LDA gives FeCoNi (space group P3m1) (uniaxial strain ∥ [0001]: -2%) a DOS within ~0.2 eV of E$_F$ of 1.666 states/eV per atom, a ⟨v$_F$⟩ of 2.145 10⁵ m/s, a near-E$_F$ spin polarization of -16.20 % and a max. atomic spin moment m$_s$ of 1.845 μB. LDA predicts that a sheet of TiSnSe4 (+1.5% biaxial strain in its plane) has a DOS within ~0.2 eV of E$_F$ of 0.223 states/eV per atom, an E$_{strained}$ − E$_{unstrained}$ of 4.388 meV atom⁻¹ and a mean in-plane 2D stress (positive = tensile) of 1.162 N/m. PW91 predicts that MgPbF$_6$ (space group P4/mmm) (pressure: 3 GPa) has a DOS within ~0.2 eV of E$_F$ of 0.312 states/eV per atom. PBE predicts that Pt$_2$GeSi (space group Pmn2$_1$) has a DOS within ~0.2 eV of E$_F$ of 0.251 states/eV per atom. PBE predicts that Heusler MnRh2Ge (space group Fm-3m) has a DOS within ~0.2 eV of E$_F$ of 0.502 states/eV per atom, a ⟨v$_F$⟩ of 3.848 10⁵ m/s, a near-E$_F$ spin polarization of 15.44 %, a max. atomic spin moment m$_s$ of 3.696 μB, a direction-averaged ω$_p$ of 4.327 eV and a ρ$_{0λ}$ averaged over transport directions of 12.98 10⁻¹⁶ Ω m². LDA gives RuCu (space group C2/m) (at the lattice parameters of NiCu) a DOS within ~0.2 eV of E$_F$ of 0.727 states/eV per atom and a ⟨v$_F$⟩ of 3.610 10⁵ m/s. r²SCAN+rVV10 predicts that HfMoSe3Te (space group P3m1, no. 156) (shear strain of +3.38% between the [11-20] and [0001] directions) has a DOS within ~0.2 eV of E$_F$ of 0.282 states/eV per atom, an E$_{strained}$ − E$_{unstrained}$ of 0.761 meV atom⁻¹ and a shear stress σ$_s$ of 0.278 GPa. WC predicts that MnFePd$_3$Ni$_3$ (space group P$\bar{4}$m2) has a DOS within ~0.2 eV of E$_F$ of 0.724 states/eV per atom, a near-E$_F$ spin polarization of -38.28 % and a max. atomic spin moment m$_s$ of 3.386 μB. PBE predicts that CuPbO$_2$ (space group P4mm) (remark: doubtful) has a DOS within ~0.2 eV of E$_F$ of 0.252 states/eV per atom. PBE gives Fe$_2$O$_3$ (space group R$\bar{3}$c) ((10$\bar{1}$0) in-plane biaxial strain of +1.5%) a DOS within ~0.2 eV of E$_F$ of 0.687 states/eV per atom, a near-E$_F$ spin polarization of -97.76 % and a max. atomic spin moment m$_s$ of 0.867 μB. When unstrained Fe2O3 (α, R-3c) is measured, the ordered moment is 4.9 μB (for Fe). PBE predicts that cubic ZrC has a DOS within ~0.2 eV of E$_F$ of 0.153 states/eV per atom and a ⟨v$_F$⟩ of 5.609 10⁵ m/s. vdW-DF-C09 gives Ag$_6$AlSb (space group Pmm2) (uniaxial strain ∥ [010]: +1%) a DOS within ~0.2 eV of E$_F$ of 0.278 states/eV per atom.